DFT results

Crystal  Symmetry  System  Theory  Electron affinity (EA) [eV]
(11-1)-oriented Ca5B3O9F surface  Cm  top layer Ca, then O, from the bulk band edges  r2SCAN  -0.11